Calculated properties

Ge(001)-(2×1), bare except at the reaction site, reaction Al(CH3)2* → AlCH3* + CH3* (decomposition of an adsorbed fragment; the group's CH3 moves to a surface Ge atom that is three or more bonds from its site, and its Al atom bonds to a surface Ge atom that is two bonds from its site) at the two atoms of one dimer (Ge-Al(CH3)2 and Ge-CH3), cell cross-section 2.56 nm² parallel to the surface / r2SCAN+rVV10 (remark: a state with two lone dangling bonds may have a lower, spin-polarized form) / zero-point correction to ΔE_rxn 0.04 eV
m-hafnium dioxide, defect pair of interstitial F and Nb at the Hf position, charge -1, spin 1/2, about C1 symmetry, nucleus: Nb with 7 O at 2.02 to 2.35 Å and 1 F at 2.50 Å, part of the defect and with the most spin / PBEsol on HSE06 geometries (remark: transition-metal guests' couplings missed their lab check; the orbital term is left out, and may be large) / anisotropic hyperfine constant b of ⁹³Nb (A∥ = a + 2b) -87.5 MHz
PH3 on fluorinated hexagonal-phase La2O3(0001) with F at a surface density of 15.0 nm⁻², coverage 0.83 × 10¹⁴ cm⁻², molecular state / RPBE-D3//r2SCAN+rVV10 (remark: not checked against measurements; one of several forms of this termination; the surface is metastable, as it has a lower form) / E_ads (negative for stable adsorption) -0.37 eV
amorphous indium zinc oxide with an atomic In:Zn ratio of 1:5, Zn atom (bonded to 4 O at 1.93 to 2.00 Å), defect-free quenched configuration #5 / r²SCAN (remark: such values missed their lab check; a learned potential made the glass) / zinc-67 quadrupolar coupling C_Q -16.3 MHz / ηQ 0.65
Ir(111)-(2×2)-O (θ = 1/4, fcc sites), intact adsorbed SiCl2, 0.98 nm⁻² coverage / r2SCAN on r2SCAN+rVV10 geometries (remark: a bond of the surface opens) / adsorbate-modified work function 5.87 eV
perovskite KNbO3, (110) film at +2% biaxial strain, space group Cm, pseudocubic axes a ≤ b / LDA (remark: not checked against measurements; functionals give different space groups; one mode may be slightly unstable) / length of lattice vector a 3.973 Å / b 3.976 Å / length of lattice vector c 4.043 Å / formula-unit volume 63.83 Å³ / mean interoctahedral B–X–B bond angle 172.1 degrees / maximum lattice angle deviation from 90° 2.0 degrees
the aqueous cleavage of the In-P bond of InCl2(H2O)-PH2 (a cluster model of InP) by HF, 3 further explicit waters, etchant at 1 mol/L, a path on which the metal first binds the new group / ωB97M-V/C-PCM//B3LYP-D4 (remark: this method missed its lab check; the change with temperature is unreliable; the metal has fewer neighbors than in many solids, so may react far more easily than its film; the metal may hold too few waters; ωB97M-V's barriers on metals are below measured ones) / log10(k_Eyring/s⁻¹) per bond at 80 °C with 1 mol/L etchant 3.6
N out-diffusion at the Si/Ti-terminated C54-TiSi2(131) surface, axes a < b < c, 1.4 N atoms/nm², from its most stable site 2.15 to 4.3 Å deep to that up to 2.15 Å deep / BEEF-vdW on rescaled rev-vdW-DF2 geometries (remark: not checked against measurements; not the effective barrier, as the route passes a lower minimum that would trap the atom) / ETS − EIS without zero-point energy 0.73 eV
gaseous RhO, name: rhodium monoxide / r2SCAN-D4//ωB97X-D3(BJ) / adiabatic electron affinity (EA_a) 1.53 eV
a-In–Ga–Zn–O with cation ratio In:Ga:Zn = 5:1:6, nearest metal to an H on metal at an O vacancy holding two H (charge 0) / r²SCAN (remark: such values missed their lab check; a learned potential made the glass; some sites include a lasting rearrangement of the glass) / absolute ⁶⁷Zn C_Q (mean of 6 sites where that metal is Zn) 18.2 MHz / ⁶⁷Zn NMR quadrupolar coupling magnitude abs(C_Q), lowest of 6 Zn sites 5.2 MHz / greatest magnitude of C_Q = e²qQ/h for ⁶⁷Zn among 6 sites where the species is Zn 33.1 MHz / 1σ dispersion in the magnitude of C_Q (e²qQ/h) for ⁶⁷Zn over 6 zinc sites 9.5 MHz / size of the quadrupole coupling C_Q of ⁶⁷Zn, mean over the 3 sites where it's bonded to 3 O and 1 H 20.6 MHz / size of the quadrupole coupling C_Q of ⁶⁷Zn, mean over the 3 sites where it's bonded to 4 O and 1 H 15.7 MHz
H abstraction from CH3CH2OH* forming CH3CH2O* and H* on Ru(0001) functionalized with 2.5 acac per nm², 1.59 nm² cell, acac: acetylacetonate / harmonic transition-state theory on RPBE//rev-vdW-DF2 (remark: the barrier may be too high, as the path starts above the reactants' lowest state; the reactant is unbound in this method, so this means little) / log₁₀ of the forward rate constant kf (s⁻¹) at 200 °C 8.5 / log₁₀ of the forward rate constant kf (s⁻¹) at 300 °C 9.4 / log₁₀ of the forward rate constant kf (s⁻¹) at 400 °C 10.0
reactant complex of the gas-phase abstraction Ir(MeCp)(chd) + F → Ir(cyclo[C(CH2)CHCHCHCH])(chd) + HF, doublet; chd: 1,3-cyclohexadiene / PW6B95-D3(BJ)//ωB97X-D3(BJ) (remark: not checked against measurements) / enthalpy relative to the separated reactants at 298 K -190.6 kJ/mol
splitting of surface-bound IrF6 into surface-bound IrF5 and F on the Al/Ir-terminated (110) face of IrAl already carrying 2.9 CH3CH(CH2)CH3 adsorbates per square nanometer, 1.02 nm² of surface per periodic cell / rev-vdW-DF2 / Ir–F distance in the transition state, breaking bond 2.79 Å / abs(ν_imag) at the TS, rigid slab 52 cm-1 / net Bader charge of the adsorbate at the transition state -2.43 e / ΔZPE‡ (forward) -0.01 eV
amorphous indium gallium oxide with an atomic In:Ga ratio of 1:1, Ga atom (neighbours O at 1.84, 1.88 and 1.92 Å; H at 1.55 Å; nearest metal In at 3.02 Å; 1.55 Å from the defect) at interstitial H (charge -1; as H on metal; nearest metals Ga at 1.5 Å, In at 2.3 Å, Ga at 3.2 Å, In at 3.3 Å and Ga at 3.3 Å) / r2SCAN ΔSCF (remark: not checked against measurements; a learned potential made the glass; usually not the lowest form at this charge; without the cell's charged background, about 0.2 eV higher per unit of positive charge) / Ga 2p XPS binding energy shift vs. the mean over Ga atoms in the defect-free film -0.05 eV
amorphous indium zinc oxide with an atomic In:Zn ratio of 2:1, O atom (bonded to 1 In and 3 Zn; 3.51 Å from the defect) at an O vacancy (charge 0; the missing O was bonded to 3 In; nearest metals In at 1.3 Å, In at 1.7 Å, In at 3.4 Å, Zn at 3.5 Å and In at 3.5 Å) / HSE06 on r2SCAN geometries (remark: such values missed their lab check; a learned potential made the glass; the structure isn't a minimum in HSE06; it may ionize in a larger cell; includes a lasting rearrangement of the glass) / ¹⁷O quadrupole coupling constant (C_Q) -2.47 MHz
reaction of W(OH)2Cl3 with H2O to form W(OH)3Cl2 and HCl in the gas phase / transition-state theory with Eckart tunneling on ωB97M-V//ωB97X-D3(BJ) (remark: this method missed its lab check on rates; strong spin-orbit coupling is left out) / log₁₀[k∞(100 °C)/(cm³ molec⁻¹ s⁻¹)] -15.2 / log₁₀[k∞(200 °C)/(cm³ molec⁻¹ s⁻¹)] -14.9 / log₁₀[k∞(300 °C)/(cm³ molec⁻¹ s⁻¹)] -14.7 / log₁₀[k∞(400 °C)/(cm³ molec⁻¹ s⁻¹)] -14.5
reaction AlH2(iPr-amd)* → AlH(iPr-amd)* + H* on Al/Cu-terminated θ-CuAl2(101), iPr-amd: N,N'-diisopropylacetamidinate / r2SCAN+rVV10//rev-vdW-DF2 (remark: this method puts whole depositions too far uphill) / surface reaction energy ΔE, each adsorbate in its own cell -0.24 eV
Ni2Al3 (P-3m1), added Si atom, having taken the site of one Al, which it pushed off / PBEsol + defect scattering theory (remark: not checked against measurements; less reliable, as a host atom has left its site) / direction-averaged residual resistivity per atomic percent in the dilute limit 6.66 μΩ cm per at.%
HfO2/SiO2/Si0.75Ge0.25(001) (channel strained to Si), Si atom (bonded to 1 H at 1.49 Å, 2 O at 1.63 Å and 1 Ge at 2.46 Å; bonded to the added H; 0.5 Å into the amorphous SiO2 from the Si0.75Ge0.25/SiO2 interface at the channel's upper face) at interstitial H (charge 0; spin moment 1 μB; 1.4 Å into the amorphous SiO2 from the Si0.75Ge0.25/SiO2 interface at the channel's upper face) in a stack / PBEsol ΔSCF on HSE06 geometries (remark: atoms' shifts narrowly missed their lab check; one small model of the interface; the alloy is an ordered stand-in; the mean of any spin-split line; the frozen core made Si's shifts 12% too large in test molecules; includes this model's interface dipole) / Si 2p CLS vs. the mean BE in the defect-free Si0.75Ge0.25 interior 1.82 eV
β-Si3N4(0001) surface with 6.0 NH2 and 6.0 NH groups per nm², Si atom (in a molecule with no bond to the surface; bonded to 4 O) of intact adsorbed Si(OEt)4, 0.67 nm⁻² coverage / PBEsol ΔSCF on r2SCAN+rVV10 geometries (remark: not checked against measurements) / core-level Si 2p3/2 binding-energy shift (relative to Si bonded to 4 O in gaseous Si(OEt)4) -0.64 eV
amorphous indium gallium oxide with an atomic In:Ga ratio of 2:1, In atom (bonded to 5 O; 3.19 Å from the defect) at an O vacancy with one H 4.1 Å away (charge -1; as H on metal; the missing O was bonded to 1 In and 2 Ga; the metals nearest to the vacant site are In at 1.6 Å, In at 1.6 Å, In at 2.9 Å, In at 3.2 Å and Ga at 3.5 Å) / HSE06 on r2SCAN geometries (remark: such values missed their lab check, which had only other elements; a learned potential made the glass; metals trap two of the electrons, and in HSE06 such forms are almost never as stable as charge +1) / QCC C_Q for In-115 204 MHz
fluorite calcium difluoride, interstitial Cl, at the global minimum of its migration energy profile / HSE06 (remark: not checked against measurements) / lowest eigenvalue of the elastic dipole tensor in charge state +1, with the Fermi level at the VBM (positive for lattice expansion) 7.5 eV / intermediate principal double-force moment of the defect (elastic dipole, positive = expansive), charge +1, Fermi level at the top of the valence band 16.4 eV / largest elastic dipole eigenvalue at charge +1, Fermi energy at the valence-band maximum (positive if the lattice expands) 19.5 eV
gaseous BBr2PH2 / ωB97X-D3(BJ) / dipole moment 1.04 D
a-In–Ga–Zn–O with cation ratio In:Ga:Zn = 1:2:1, O atom (bonded to 1 Ga and 3 Zn; 3.68 Å from the defect) at interstitial H (charge +1; as a hydroxyl; nearest metals Ga at 2.3 Å, In at 2.6 Å, Ga at 2.8 Å, Ga at 2.8 Å and Ga at 2.9 Å) / r²SCAN (remark: not checked against measurements; a learned potential made the glass; without the cell's charged background, about 0.2 eV higher per unit of positive charge; with the core hole its sign may differ) / O 1s BE shift (initial state only) vs. mean O BE of the defect-free film 0.93 eV / defect-induced initial-state shift in the O 1s binding energy of the same atom 0.61 eV
isolated W adatom on Cu(100) covered with 0.25 ML of N / PBEsol (remark: not checked against measurements; the adatom is metastable, as it's lower once it enters or rearranges the surface; the added element's arrangement is assumed) / lowest-barrier direction's hop activation energy 1.644 eV
reaction Al(CH3)3* → Al(CH3)2* + CH3* on Al/Ni-terminated NiAl(110) precovered with 3.0 (EtCp) per nm², 1.64 nm² of surface per periodic cell / RPBE//rev-vdW-DF2 (remark: the saddle has no imaginary mode on a rigid slab; the layer rearranges into a higher form than its reference, and a lower one may exist; any barrier to entering the layer is left out) / ETS − E(gas-phase reactant) 0.78 eV
amorphous In-Ga-Zn oxide (In:Ga:Zn = 3:1:1), Zn atom (bonded to 5 O at 1.92 to 2.23 Å), defect-free, quenched sample 7 / HSE06 on r2SCAN geometries (remark: such values missed their lab check; a learned potential made the glass) / zinc-67 quadrupolar coupling C_Q -29.0 MHz
amorphous Ga-Zn oxide (Ga:Zn = 1:2), O atom (bonded to 3 Ga; 2.73 Å from the defect) at an O vacancy (charge 0; the missing O was bonded to 1 Ga and 2 Zn; nearest metals Zn at 1.3 Å, Ga at 1.6 Å, Zn at 2.2 Å, Zn at 3.4 Å and Ga at 3.4 Å) / r²SCAN (remark: such values missed their lab check; a learned potential made the glass) / ¹⁷O quadrupole coupling constant (C_Q) 4.91 MHz / ηQ 0.50
In_Hf defect near the interface between amorphous HfO2 and the amorphous InGaZnO4 beneath it, interface 1, depth 5.7 Å into a-HfO2, 7 oxygen neighbors / HSE06 (remark: one site in one model) / net magnetic moment (spin only) in charge state 0 1 μ_B / length of the shortest bond formed by the In atom, with O, charge state 0 2.026 Å / IAO charge on the indium atom (q = 0) 1.15 e / highest Hirshfeld atomic spin density, on O, q = 0 0.64 μ_B
Co/Si-terminated CoSi2(110) with adsorbed SiF2I2 / RPBE//rev-vdW-DF2 (remark: the same calculation in rev-vdW-DF2 missed its lab check) / adsorption energy (negative values indicate binding) 0.13 eV / ΔEf [HF(g)/SiH4(g)/HI(g)/H2(g) reference] -3.24 eV
polar orthorhombic (Pca21) Hf0.5Zr0.5O2 with Tb on 6.25% of the cation sites and compensating vacancies on 1.56% of the O sites, stress-free, one quasi-random Hf15Zr15Tb2O63 cell, uniform polarization reversal through the tetragonal structure / r2SCAN+rVV10 (remark: not checked against measurements) / ferroelectric switching barrier 48.5 meV per formula unit / end-point energy difference of the switching path (final minus initial) at fixed dopant arrangement 19.7 meV per formula unit / spontaneous polarisation along c, taken as half the switched charge 48.8 μC cm⁻²
bare MgO(100), ordered monolayer of the thiol C10H5F17S (R-SH → RS* + H*, R = 1H,1H,2H,2H-perfluorodecyl, H* on a surface anion), 3.79 molecules per nm², 2 per cell / rev-vdW-DF2 (remark: this kind of calculation missed its lab check; protons moved, so the layer isn't quite the equation's product) / ML thickness (top atom of uncoated substrate to top atom of film, leaving out H) 15.1 Å